Computed values

[transition-state theory on HSE06-D3(BJ)//r²SCAN+rVV10] hydroxylated anatase-phase TiO2 (001), terminal OH site density 4.7 per nm², reaction O-H* + ZrCl4 → O-ZrCl3* + HCl (first ligand exchange), lateral cell area of 1.28 nm² (remark: r2SCAN+rVV10 missed its lab check on barriers): log10 of the rate constant of crossing the barrier in s⁻¹ (from the adsorbed state, 100 °C) = 3.9, log10 of the rate constant of crossing the barrier in s⁻¹ (from the adsorbed state, 200 °C) = 5.8, log10 of the rate constant of crossing the barrier in s⁻¹ (from the adsorbed state, 300 °C) = 7.0, log10 of the rate constant of crossing the barrier in s⁻¹ (from the adsorbed state, 400 °C) = 7.8
[transition-state theory on rev-vdW-DF2//r²SCAN+rVV10] otherwise clean Si(001)-(2×1) with one subsurface Ge atom directly below the reaction site, reaction SiH3* → SiH2* + H* (decomposition of an adsorbed fragment; the group's H moves to a surface Si atom that is three or more bonds from its site) at the two atoms of one dimer (Si-SiH3 and Si-H), lateral cell area of 2.36 nm² (remark: r2SCAN+rVV10 missed its lab check on barriers; a bare dimer is flat rather than buckled in some state; a spin crossing wasn't calculated; a structure isn't fully relaxed): log10 of the rate constant of crossing the barrier in s⁻¹ (400 °C) = 5.3, log10 of the rate constant of crossing the barrier in s⁻¹ (600 °C) = 7.0, log10 of the rate constant of crossing the barrier in s⁻¹ (800 °C) = 8.0, log10 of the rate constant of crossing the barrier in s⁻¹ (1000 °C) = 8.8
[transition-state theory on HSE06-D3(BJ)//r²SCAN+rVV10] clean Si(001)-(2×1) apart from the reaction site, reaction SiHCl2* → SiCl2* + H* (decomposition of an adsorbed fragment; the group's H moves to a surface Si atom that is three or more bonds from its site, and its Si atom bonds to a surface Si atom that is bonded to its site) at neighbouring atoms of two dimers in one row (Si-SiHCl2 and Si-H), lateral cell area of 2.36 nm² (remark: r2SCAN+rVV10 missed its lab check on barriers; a lower path may exist; the reference surface isn't in its lowest form; the reference surface relaxed to a lower form): log10 of the rate constant of crossing the barrier in s⁻¹ (400 °C) = 4.1, log10 of the rate constant of crossing the barrier in s⁻¹ (600 °C) = 6.1, log10 of the rate constant of crossing the barrier in s⁻¹ (800 °C) = 7.4, log10 of the rate constant of crossing the barrier in s⁻¹ (1000 °C) = 8.3
[transition-state theory on rev-vdW-DF2//r²SCAN+rVV10] otherwise clean GaAs(111)B-2×2, reaction C(CH3)3* → H* + CH2C(CH3)2(g) (β-hydride elimination; the group's β H atom goes to the As atom that bore the alkyl) at two atoms of one trimer (As-C(CH3)3 and bare As), 1.66 nm² cell (remark: not checked against measurements; other bonds change too): log10 of the rate constant of crossing the barrier in s⁻¹ (from the start of the path, 400 °C) = 6.7, log10 of the rate constant of crossing the barrier in s⁻¹ (from the start of the path, 550 °C) = 8.1, log10 of the rate constant of crossing the barrier in s⁻¹ (from the start of the path, 700 °C) = 9.2